First-principles data

We ran r2SCAN+rVV10 on the etch step *Ta + *OH + HF(g) + HF(g) → *Ta-F + HF(g) + H2O(g) (HF turning OH into H2O, with a second HF as the proton's relay) on amorphous Ta2O5 with 4.7 OH per nm² (at a site with one Ta that starts bonded to O at 1.88, O at 1.89, O at 1.90, O at 1.91 and O at 2.05 Å, 1.27 nm² cell) (remark: one patch of a glass that a learned potential made; the surface is metastable, as it has a lower form) and found that its length of the new Ta-F bond in the product is 1.86 Å.